Calculated properties

ReSTe (#160) was studied in r²SCAN+D3(BJ), where its E_f equals -0.08 eV/atom.

Within DFT-PBE, LiNbSe3 (#167) is found to have an E_f of -0.70 eV/atom.

Within RPBE, ReRu (#221) (remark: doubtful: it includes the strain energy of another functional's geometry) is found to have an E_f of 0.57 eV/atom.

Within optB88-vdW, Mo2SeTe3 (#11) is found to have an E_f of -0.30 eV/atom.

Within DFT-r2SCAN, Si3Sb4 (#227) is found to have an E_f of 0.41 eV/atom.

WMo3Te8 (#44) was studied in DFT-r2SCAN (remark: doubtful: it includes the strain energy of another functional's geometry), where its E_f equals -0.25 eV/atom.

Within PW91, Pt2GeSi (#26) (remark: doubtful: it includes the strain energy of another functional's geometry) is found to have an E_f of -0.49 eV/atom.

Within DFT (LDA), cubic fluorite SnO2 is found to have an E_f of -1.79 eV/atom. In experiments on SnO2 (cassiterite, P42/mnm), the formation enthalpy is -581 kJ/mol (298 K).